Computed values

Crystal, Space group, Theory, avg. mh* [mₑ]
NaSbSe2, C2/c, "r2SCAN+rVV10, averaged at 300 K", 0.29
KSbSe2, "R-3m, #166", "r2SCAN+rVV10, averaged at 300 K", 1.13